amorphous In-Ga-Zn-O (In:Ga:Zn = 2:3:1), O atom (neighbours Ga at 1.87 Å (which has 3 O), Ga at 1.89 Å (4 O), Ga at 1.91 Å (4 O); 3.02 Å from the defect) at an O vacancy (charge +1; the missing O was bonded to 1 In and 2 Ga; nearest metals Ga at 1.7 Å, In at 2.1 Å, Ga at 2.6 Å, Ga at 2.6 Å and Ga at 3.4 Å) / r²SCAN (remark: not checked against measurements; a learned potential made the glass; this form is never the stable one in HSE06) / isotropic ¹⁷O hyperfine constant a_iso -61.4 MHz / principal ¹⁷O HFCC (smallest in magnitude) -54.7 MHz / ¹⁷O hyperfine principal value (intermediate in magnitude) -55.1 MHz / principal ¹⁷O hyperfine coupling constant of largest magnitude -74.6 MHz